First-principles data

* NiAuIn2 [P-3m1], (10-10) surface, 10.8 Å film: BEEF-vdW work function 4.15 eV
* CrMoCN(11-20) surface [P3m1, #156], 8.3 Å film: r²SCAN+rVV10 work function 4.24 eV